At the r2SCAN level, a neutral W-on-Si antisite defect (W_{Si}) (next to 2 Mo, 5 Si and 3 Ta) in TaWMoSi₆ (space group Cm, No. 8) (27-site supercell) shows a DOS near EF (about ±0.4 eV) of 0.213 states/eV per atom.

According to TPSS, HgSiN₂ (space group R3m, No. 160) (remark: doubtful: the average over energy may be far from the value at the Fermi level itself, and can even change the other way) has a DOS near EF (about ±0.4 eV) of 0.089 states/eV per atom.